Simulation summary

Calculations on RbYS2 in R-3m with DFT (r2SCAN) yield an E_form of -2.16 eV atom⁻¹.
As measured, MgSr2Si2O7 (P-421m) has a formation enthalpy of -921.74 kcal/mol (298 K). With hybrid DFT (HSE06), we obtain for melilite-type MgSr2Si2O7 an E_form of -3.10 eV atom⁻¹.
With DFT (r2SCAN), we obtain for GaLiRb2F6 in #164 an E_form of -3.07 eV atom⁻¹.
With r²SCAN+rVV10, we obtain for Ni4MnGe in #216 an E_form of -0.03 eV atom⁻¹.
Calculations on VCu2CsSe4 in #4 with DFT (r2SCAN) yield an E_form of -0.82 eV atom⁻¹.
Calculations on Cs2GeI6 in #225 with hybrid DFT (HSE06) yield an E_form of -0.88 eV atom⁻¹.
Calculations on ZrSiSb in #63 with DFT (r2SCAN) yield an E_form of -0.38 eV atom⁻¹.
Calculations on ZnCaOS in #186 with r²SCANh yield an E_form of -2.12 eV atom⁻¹.
Calculations on D019 Fe3Ge in #194 with DFT (r2SCAN) yield an E_form of -0.04 eV atom⁻¹.
Calculations on B5C2N5 in #38 with r²SCANh yield an E_form of -1.07 eV atom⁻¹.
Calculations on Co2CaNaF7 in #74 with r²SCAN+U yield an E_form of -2.98 eV atom⁻¹.
Calculations on BiNi2Mg in #225 with DFT (r2SCAN) yield an E_form of 0.05 eV atom⁻¹.